{"compound": "Sc4AlSiNO8", "space_group": "P21/c", "method": "r²SCAN", "calculated smallest valence-to-conduction band gap at the same k-point [eV]": 4.092}
{"compound": "Cs2PtAs2", "space_group": "Cmcm", "method": "HSE", "calculated smallest valence-to-conduction band gap at the same k-point [eV]": 1.786}
{"compound": "B7As3Sb4", "space_group": "R3", "system": "-3.6% biaxial strain parallel to (0001), zero out-of-plane strain", "method": "HSE", "calculated smallest valence-to-conduction band gap at the same k-point [eV]": 2.339, "direction-averaged hole mass mh (harmonic mean) [mₑ]": 0.238, "average in-plane normal stress (+ tensile, − compressive) [GPa]": -14.20}
{"compound": "Zr4Se2TeS5", "space_group": "Cm", "method": "HSE", "calculated smallest valence-to-conduction band gap at the same k-point [eV]": 0.931}
{"compound": "CdHg2Zn2S5", "space_group": "R3m", "method": "HSE", "calculated smallest valence-to-conduction band gap at the same k-point [eV]": 1.436}
{"compound": "C6H4N2O", "space_group": "P21/c", "system": "at 1 GPa", "method": "rVV10", "calculated smallest valence-to-conduction band gap at the same k-point [eV]": 2.365}
{"compound": "CsPbCO3H", "space_group": "P-6m2", "method": "WC", "calculated smallest valence-to-conduction band gap at the same k-point [eV]": 1.177}
{"compound": "Si2H2Cl4", "space_group": "P21/c", "method": "HSE06+D3(BJ)", "calculated smallest valence-to-conduction band gap at the same k-point [eV]": 5.793}
{"compound": "InAlS2", "space_group": "C2/c", "system": "on the lattice of InAlSe2", "method": "SCAN0", "calculated smallest valence-to-conduction band gap at the same k-point [eV]": 2.245}
{"compound": "Ba4PBiS", "space_group": "I4mm", "system": "at 1 GPa", "method": "MS0", "calculated smallest valence-to-conduction band gap at the same k-point [eV]": 0.881}
{"compound": "C7H5Cl2NO2", "space_group": "P-1", "method": "LDA", "calculated smallest valence-to-conduction band gap at the same k-point [eV]": 2.688}
{"compound": "C5H8Te3", "space_group": "C2/c", "method": "PBEsol+D3(BJ)", "calculated smallest valence-to-conduction band gap at the same k-point [eV]": 1.002}
{"compound": "Mg2Hg2SSe3", "space_group": "P3m1", "method": "HSE", "calculated smallest valence-to-conduction band gap at the same k-point [eV]": 1.077}
{"compound": "C8H10ClN3O", "space_group": "P-1", "method": "BEEF-vdW", "calculated smallest valence-to-conduction band gap at the same k-point [eV]": 2.752}
{"compound": "Cd3Zn3TeS3Se2", "space_group": "Cm", "method": "revM06", "calculated smallest valence-to-conduction band gap at the same k-point [eV]": 3.112}
{"compound": "CBr2Se4", "space_group": "Pna21", "system": "[010] axis strained uniaxially by -0.75%", "method": "HSE06+D3", "calculated smallest valence-to-conduction band gap at the same k-point [eV]": 2.642, "elastic strain energy [meV atom⁻¹]": 0.012, "uniaxial tensile stress (negative in compression) [GPa]": -0.028}
{"compound": "LiAgIn2Se4", "space_group": "I-4", "system": "biaxial ε∥ = +2%, (100) plane", "method": "r²SCAN", "calculated smallest valence-to-conduction band gap at the same k-point [eV]": 1.170}
{"compound": "NaAu3ZrTe4", "space_group": "P-42m", "system": "biaxial ε∥ = -3.6%, (100) plane", "method": "DD-r2SCANH", "calculated smallest valence-to-conduction band gap at the same k-point [eV]": 1.531}
{"compound": "K3SiF7", "space_group": "P4/mbm", "method": "HSE06@PBE", "calculated smallest valence-to-conduction band gap at the same k-point [eV]": 8.552}
{"compound": "Bi2Sb2STe5", "space_group": "P2/m", "system": "+1% biaxial strain in the (001) plane", "method": "HSE06+D3", "calculated smallest valence-to-conduction band gap at the same k-point [eV]": 0.415, "elastic strain energy [meV atom⁻¹]": 1.453, "average in-plane normal stress (+ tensile, − compressive) [GPa]": 0.748}
{"compound": "CsTaO3 (cesium tantalate)", "space_group": "Pm-3m", "method": "r2SCAN0", "calculated smallest valence-to-conduction band gap at the same k-point [eV]": 4.056}
{"compound": "PtS2O8", "space_group": "C2/m", "method": "TASK", "calculated smallest valence-to-conduction band gap at the same k-point [eV]": 2.541}
{"compound": "Pb2Zn2SSe3", "space_group": "Cm", "method": "B3PW91", "calculated smallest valence-to-conduction band gap at the same k-point [eV]": 1.340}
{"compound": "HZn2PS5", "space_group": "P-1", "method": "GGA-PBEsol", "calculated smallest valence-to-conduction band gap at the same k-point [eV]": 2.261}
{"compound": "Li2Al2SiS6", "space_group": "Cc", "system": "lattice fixed to that of Li2Ga2SiS6", "method": "HSE", "calculated smallest valence-to-conduction band gap at the same k-point [eV]": 4.029, "direction-averaged hole mass mh (harmonic mean) [mₑ]": 0.962}
{"compound": "BaBiCuTe2Se", "space_group": "Cmc21", "method": "HSE", "calculated smallest valence-to-conduction band gap at the same k-point [eV]": 1.439}
{"compound": "CdPb2ZnO4", "space_group": "Imm2", "system": "at 2.5 GPa", "method": "HSE", "calculated smallest valence-to-conduction band gap at the same k-point [eV]": 2.536, "direction-averaged hole mass mh (harmonic mean) [mₑ]": 1.078}
{"compound": "ZrTi3O8", "space_group": "Pm", "system": "[010] axis strained uniaxially by +2.4%", "method": "DD-RSH-CAM", "calculated smallest valence-to-conduction band gap at the same k-point [eV]": 5.181}
{"compound": "C2N2Se3", "space_group": "Pnma", "system": "at 1 GPa", "method": "HSE06+D3(BJ)", "calculated smallest valence-to-conduction band gap at the same k-point [eV]": 2.905}
{"compound": "C6H17AsN2O5", "space_group": "P-1", "method": "ωB97X", "calculated smallest valence-to-conduction band gap at the same k-point [eV]": 10.38}
{"compound": "AsS", "space_group": "C2/c", "method": "LDA", "calculated smallest valence-to-conduction band gap at the same k-point [eV]": 1.396}
{"compound": "Hf2TeSH2Br2", "space_group": "Pm", "method": "HSE06+D3", "calculated smallest valence-to-conduction band gap at the same k-point [eV]": 2.422, "optical transition energy (median) [eV]": 6.244}